Au1 H1 O2 (Pmn2₁) by PBE => volume 13.2 Å³ per atom
In1 N2 O1 Ta1 (C2/m) by PET-OMat-S (machine-learned potential) => volume 12.5 Å³ per atom